Simulation summary

* Er6Cu6BeSi5 in P31m, (10-11) surface: r²SCAN surface energy 1.64 J/m2
* Cs2AgCrTe4 in Fddd, (011) surface: r2SCAN+rVV10 surface energy 0.21 J/m2